orthorhombic In2TiO3 (Pnma, #62) by PBEsol => formation energy -1.93 eV/atom
cubic MgScPtAu (F-43m, #216), silver dopant on a gold site (Ag_Au), 1-in-16 replacement by r2SCAN => density of states within about 0.4 eV of the Fermi level 0.475 states/eV per atom
monoclinic Ba2AlTe4 (P21/m, #11) by PBEsol (remark: doubtful) => density of states within about 0.4 eV of the Fermi level 0.032 states/eV per atom
trigonal SrSiV2O8 (P-3, #147) by PBEsol => lowest optical phonon at the zone centre (negative if imaginary) 24.91 cm⁻¹
rhombohedral YRhAl4Ge2 (R-3m, #166), (11-20) facet, 10.2 Å thick by PBEsol => work function 4.23 eV
Cr (Im-3m), (311) surface, 3.8 Å film by MS1 (remark: doubtful) => magnetic moment 0.51 μB/atom
Hägg carbide χ-Fe5C2, (001) facet, 7.3 Å thick by r2SCAN (remark: doubtful) => work function 4.28 eV
tetragonal Ca2MgNi4Sb3 (P-4m2, #115) by BEEF-vdW => density of states within about 0.4 eV of the Fermi level 0.561 states/eV per atom